Simulation summary

compound	symmetry	method	result
MnPdAu2	P4/mmm	r²SCAN	volume-specific absorption cross-section σ_abs/V of a small sphere in H₂O (400–700 nm) 15 μm²/μm³; volume-specific absorption cross-section σ_abs/V of a small sphere in H₂O (700–1350 nm) 4.4 μm²/μm³
YPt4Ga	Cmcm	r²SCAN	atomic volume 17.2 Å3/atom
CoSb2O3Cl2	P-1	r2SCAN+U+rVV10	hole density-of-states effective mass 4.1 m₀; Nv at 300 K 2.1e+20 per cm³; VB1–VB2 splitting in the spin channel of the VBM 0.00 eV
CsRbEu2Sb2	P4mm	r2SCAN+U	mean Eu spin magnetic moment including the spin polarization it induces 6.95 μ_B
VPt9Zn2	P4/mmm	r²SCAN	elastic shear modulus 94.4 GPa; Young's modulus 251 GPa; negative ratio of transverse to axial strain 0.33; density 18.2 g/cc; bulk modulus B 243 GPa; AU 0.28
BaAlNpO6	P312	r²SCAN	conduction-band effective mass 23.00 m₀
CsKPtS2	Imm2	r2SCAN+rVV10	effective mass of holes in the a direction 0.81 m₀; hole effective mass along the b axis 1.1 m₀; m*h,∥c 3.4 m₀
V6MnIn	Pm-3	r²SCAN	average V Bader charge 0.34 e; average Mn Bader charge -0.88 e; average In Bader charge -1.13 e
Pb2NiCl6	P2_1/c	r2SCAN+U+rVV10	chlorine 3p band centre (filled states only, valence band top at zero) -1.76 eV
NdBi2O4I	P4/mmm	r²SCAN	conduction-band effective mass 0.24 m₀
C5H9N2NaO6	P-1	r2SCAN+rVV10	hole effective mass along the b axis 2.6 m₀; mh at 10° to the (001) plane normal 42 m₀
BaCdBe2Cl8	R-3	r²SCAN	atomic volume 22.9 Å3/atom
CuMg2AlSe4	I-42m	r²SCAN	mh (∥ ab) 3.5 m₀; m*h,∥c 3.0 m₀
CaRuRhC2	I-4m2	r²SCAN	L* 69; a* 1; b* value 4; CIELAB chroma 4
Hf4InC2Bi	P-6m2	r²SCAN	average Hf Bader charge 1.63 e; average In Bader charge -0.94 e; average C Bader charge -2.31 e; average Bi Bader charge -0.94 e
ScZr2Co	Pnma	r²SCAN	Drude plasma energy ħΩ_p 1.62 eV; root mean square (RMS) electron velocity on the Fermi surface 1.60 ×10⁵ m/s; ρλ 32.5 ×10⁻¹⁶ Ω m²; minimum plasma energy ħω_p 1.58 eV; plasma frequency along the direction where it is highest 1.69 eV; ρλ product along the best axis 29.3 ×10⁻¹⁶ Ω m²